Computed values

| formula | case | theory | remark | lower end of the band's harmonic frequency range [1/cm] | harmonic vibrational frequency of the band's highest mode [1/cm] |
|---|---|---|---|---|---|
| (101)-oriented alpha-cristobalite SiO2 with 4.9 Q3 Si-OH surface sites per nm² | band of the rock of CH3 bonded to N (mixed with the antisymmetric N-C stretch of CH3 bonded to N; the 3rd highest in wavenumber of 3 such; 6 modes per cell) at the reacting site after the step Ge-O-H* + Hf(NMe2)4 → Ge-O-Hf(NMe2)3* + HNMe2 (earlier: GeCl4 binds at O-H and loses Cl as HCl, then H2O replaces the grafted group's Cl with OH, releasing HCl (three times)), cell covering 1.6 square nanometres | r²SCAN+rVV10 | such values missed their lab check in r2SCAN+rVV10; the product may have lower forms | 1070 | 1109 |